DFT results

BiTaO4 [Pnc2]
functional: r2SCAN
B/G ratio: 2.93
compressional wave velocity: 4.17 km s⁻¹
transverse acoustic velocity: 2.02 km s⁻¹
average sound velocity: 2.27 km s⁻¹
characteristic Debye temperature Θ: 282 K
minimal lattice thermal conductivity (k_min): 0.80 W m⁻¹ K⁻¹